First-principles data

G0W0@ωB97X-D3(BJ)//ωB97X-D3(BJ) run on gaseous TiOI2, name: diiodooxotitanium (remark: not checked against measurements) finished: binding energy of occupied level 7, counted from the highest, with levels of like energy grouped = 13.3 eV, binding energy of occupied level 8, counted from the highest, with levels of like energy grouped = 13.4 eV, binding energy of occupied level 9, counted from the highest, with levels of like energy grouped = 21.0 eV, binding energy of occupied level 10, counted from the highest, with levels of like energy grouped = 28.0 eV